Calculated properties

DFT-PBEsol predicts that rhombohedral ordered Mg0.4Cd0.4Hg0.2S (R3m) has a mean electron effective mass of 0.13 electron masses.

DFT-PBEsol gives orthorhombic RbNaS3 (rubidium sodium sulfide) (Cmc2_1) a mean electron effective mass of 0.56 electron masses.

r²SCAN+D3(BJ) gives a sheet of monoclinic ordered ZrS0.5Se1.5 (Cm) (1-layer-thick film) a mean electron effective mass of 0.43 electron masses.

DFT-PBEsol predicts that AlIn5P3As3 (Cm) has a mean electron effective mass of 0.03 electron masses.

r²SCAN+D3(BJ) gives Bi4Sb4S6TeSe5 (Pm) a mean electron effective mass of 0.20 electron masses.

DFT (LDA) predicts that monoclinic ordered Mg0.6Zn0.4O (C2/m) has a mean electron effective mass of 0.31 electron masses.

DFT-PBEsol predicts that Ag3InBi2O6 (C2/m) (remark: doubtful) has a mean electron effective mass of 0.51 electron masses.

DFT (LDA) predicts that triclinic ordered ZrBr1.5Cl2.5 (P1) (remark: doubtful) has a mean electron effective mass of 2.87 electron masses.

vdW-DF-cx predicts that 2H-molybdenum ditelluride (P6_3/mmc) has a mean electron effective mass of 0.51 electron masses.

DFT-PBE predicts that trigonal Sn2GeSi9 (P31m) (remark: doubtful: the gap is so narrow that the bands may be inverted) has a mean electron effective mass of 0.30 electron masses.

optB88-vdW predicts that Ge8SSe5Te2 (Pm) has a mean electron effective mass of 0.28 electron masses.

PBEsol+U gives orthorhombic MgZn2O3 (magnesium zinc oxide) (Cmc2_1) a mean electron effective mass of 0.25 electron masses.

DFT (LDA) predicts that orthorhombic ordered W0.5Mo0.5Te2 (Pmma) (remark: doubtful) has a mean electron effective mass of 0.48 electron masses.

PBE+D3(BJ) gives trigonal ZrTe2O8 (P-3m1) a mean electron effective mass of 0.59 electron masses.

DFT-PBEsol gives monoclinic ordered Mg0.1Zn0.1Cd0.8Se (Pm) a mean electron effective mass of 0.06 electron masses.

DFT (LDA) predicts that a sheet of orthorhombic antimony selenide (Pnma) (1-layer-thick film) (remark: doubtful) has a mean electron effective mass of 0.14 electron masses.

TPSS gives rhombohedral GeBiSbTe4 (R3m) a mean electron effective mass of 0.10 electron masses.

PBE+D3(BJ) gives a sheet of rhombohedral gallium telluride (R3m) (1-layer-thick film) a mean electron effective mass of 0.28 electron masses.

DFT-PBEsol predicts that rhombohedral InAlO3 (indium aluminum oxide) (R-3c) has a mean electron effective mass of 0.26 electron masses.

PBE+D3(BJ) predicts that monoclinic ordered GaSe0.875S0.125 (Cm) has a mean electron effective mass of 0.12 electron masses.

WC predicts that trigonal In2GaAl3P6 (indium gallium aluminum phosphide) (P31m) has a mean electron effective mass of 0.32 electron masses.

RPBE predicts that monoclinic In3AlGa2P3As3 (Cm) has a mean electron effective mass of 0.06 electron masses.

PW91 gives triclinic Al5InP3As3 (P1) (remark: doubtful) a mean electron effective mass of 0.34 electron masses.

PBE+D3(BJ) gives orthorhombic ordered WS1.5Te0.5 (Pmn2_1) (remark: doubtful) a mean electron effective mass of 0.53 electron masses.